| Crystal | Symmetry | Method | Remark | Enthalpy of formation [eV/atom] | expt. |
|---|---|---|---|---|---|
| Rb2CaI3Cl | Immm, orthorhombic | LDA | - | -2.1 | - |
| CsSbTe2 | R-3m, rhombohedral | PBEsol | - | -0.5 | - |
| CsYTl2I6 | R3, rhombohedral | PET-OMat-S (machine-learned potential) | - | -1.3 | - |
| Rb2CrH5 | P4/mmm, tetragonal | HSE06 | not the ground state | -0.2 | - |
| Ba2SrMg | P4/mmm, tetragonal | WC | - | 0.0 | - |
| BiGaO3 | Pmc21, orthorhombic | r2SCAN | - | -1.7 | - |
| AgInAu2Sn2 | R3m, rhombohedral | PBEsol | - | -0.2 | - |
| TiAl3-type TaPt3 | - | r2SCAN | - | -0.8 | - |
| Ba4AsBr4Cl | Immm, orthorhombic | HSE06 | - | -2.3 | - |
| Hf3TiN4Br4 | Pm, monoclinic | LDA | doubtful: it includes the strain energy of another functional's geometry | -2.2 | - |
| CsScSTe | R3m, rhombohedral | WC | - | -1.5 | - |
| Cs3AuSeS | R3c, rhombohedral | r2SCAN | - | -1.1 | - |
| AlSBr | Pmn21, orthorhombic | MACE-MPA-0+D3(BJ) (machine-learned potential) | - | -1.3 | - |
| LaCo2Ag | P4/mmm, tetragonal | WC | doubtful: it includes the strain energy of another functional's geometry | 0.4 | - |
| FrCs4HBr4 | I4/m, tetragonal | r2SCAN | - | -1.7 | - |
| NaCdAs | F-43m, cubic | SCAN+rVV10 | - | -0.4 | - |
| Sc4Au6CuPd | I4mm, tetragonal | SCAN | doubtful: it includes the strain energy of another functional's geometry | -1.0 | - |
| Ta2WZrC4 | Cmmm, orthorhombic | PBEsol | - | -0.6 | - |
| YRhInGa4 | P4/mmm, tetragonal | MS1 | doubtful: it includes the strain energy of another functional's geometry | -0.6 | - |
| B20 PtAl | P213, cubic | PET-OMat-S (machine-learned potential) | - | -1.1 | formation enthalpy = -47.95 kcal/mol (298 K) |
| V4MoW3 | Fmmm, orthorhombic | PBEsol | - | -0.1 | - |
| SnSi3Ge4 | P3m1 | r2SCAN | - | 0.1 | - |
| ZrPd2Ga | P63/mmc, hexagonal | MACE-MPA-0 (machine-learned potential) | - | -0.8 | - |
| YLuZrP3 | Cmcm, orthorhombic | r2SCAN+SOC | - | -1.7 | - |